Computed values

A substitutional As dopant paired with a substitutional Be dopant (AsC–BeC) in cubic C in Fd-3m (charge +1, atom: As with 6 C at 1.84 to 2.30 Å and 1 Be at 1.97 Å, part of the defect) was studied in r2SCAN ΔSCF (remark: such values missed their lab check; one k-point can split like atoms by about 0.3 eV), where its As 3d core-level shift with respect to As_C in the +1 charge state equals -0.20 eV, its initial-state term of ΔE<sub>B</sub>(As 3d) (reference: As on the C site, defect charge +1) equals 0.20 eV and its final-state screening term in ΔE<sub>B</sub>(As 3d) relative to As_C(q = +1) equals -0.40 eV.
Within HSE06 ΔSCF, an As atom (bonded to 1 Si at 2.42 Å, 1 Ga at 2.48 Å and 1 In at 2.67 Å; bonded to the added Si; 0.5 Å into the In0.5Ga0.5As from the interface) at a Ga dangling bond (backed by three As) with Si in place of the Ga (charge +1; spin moment 1 μB; 1.0 Å into the In0.5Ga0.5As from the interface) in a stack of Al<sub>2</sub>O<sub>3</sub> on (110)-oriented In<sub>0.5</sub>Ga<sub>0.5</sub>As (remark: atoms' shifts narrowly missed their lab check; one small model of the interface; the alloy is an ordered stand-in; the mean of any spin-split line) is found to have an E<sub>B</sub>(As 3d) − ⟨E<sub>B</sub>⟩(As 3d inside defect-free In<sub>0.5</sub>Ga<sub>0.5</sub>As) of 0.38 eV.